Q: What does RPBE ΔSCF on r2SCAN+rVV10 geometries give for a surface Ru atom (bonded to H and 9 Ru, and to Si of the adsorbate; 1.1 Å below the adsorbate-free surface's top heavy atom) beside reacted SiH2(NHtBu)2 (split into C8H20N2Si (on O and Ru) and 2 × H (on Ru)) on Ru(0001)-(2×2) with 0.25 ML of O in hcp sites (at a coverage of 0.57/nm²) (remark: its lab check passed, but had no case like this; other products may be lower)?
A: The core-level Ru 3d5/2 binding energy (from the Fermi level, calibrated to one measured line) is 279.69 eV and the core-level Ru 3d5/2 binding-energy shift (relative to the substrate's own line) is -0.31 eV.

Q: What does HSE06 ΔSCF on r2SCAN+rVV10 geometries give for a Ru atom (bonded to 9 C, and to Ge of the surface) of intact adsorbed RuCp2 on Ge(100)-p(2×2) (clean, buckled dimers) (at a coverage of 0.78/nm²) (remark: its lab check passed, but had no case like this; partly dissociated, with a bond stretched by over 18%; its calibration, in a metal, may not carry over; less sure for a transition metal in a compound)?
A: The core-level Ru 3d5/2 binding energy (from the vacuum level of the adsorbate-free surface, calibrated to one measured line) is 285.37 eV.

Q: What does PBEsol ΔSCF on r2SCAN+rVV10 geometries give for a Ru atom (bonded to 4 O, and to Co of the surface) of intact adsorbed RuO4 on bare CoSi2(111), ending in a Si-Co-Si trilayer (coverage 0.91 per nm²) (remark: its lab check passed, but had no case like this; partly dissociated, with a bond stretched by over 18%; may be in another magnetic state; its calibration, in a metal, may not carry over; at best metastable, as a reacted form is lower; a bond of the surface opens; less sure for a transition metal in a compound)?
A: The core-level Ru 3d5/2 binding energy (from the Fermi level, calibrated to one measured line) is 280.01 eV.

Task: estimate the PBEsol ΔSCF on r2SCAN+rVV10 geometries result for a Ru atom (bonded to 2 O of the surface) of the adsorbed product of the step O-H* + O-Ru(C5H5)* → (O)2Ru* + CpH (earlier: RuCp2 binds at O-H and loses Cp as CpH) on amorphous SiO2 with 4.1 OH per nm² (coverage 0.69 per nm²) (remark: its lab check passed, but had no case like this; one small patch, and a learned potential made the glass; the surface is metastable, as it has a lower form; its calibration, in a metal, may not carry over; the product may have lower forms; less sure, as electrons probably drifted into a level that the hole pulls down; about the mean of a spin-split line; functionals disagree widely; less sure for a transition metal in a compound).
Answer: core-level Ru 3d5/2 binding energy (from the vacuum level of the adsorbate-free surface, calibrated to one measured line) 288.67 eV